Q: What does HISS give for LaTaNbIr2 in No. 22?
A: The mean atomic volume is 21 Å³ per atom.

Task: estimate the r2SCAN+rVV10 result for In3Al2P4N in No. 160.
Answer: mean atomic volume 21 Å³ per atom